Calculated properties

Q: What does LMBJ give for monoclinic YLuTi2O7 in C2 (remark: doubtful)?
A: The hole conductivity effective mass (directional harmonic mean) is 2.916 m_0.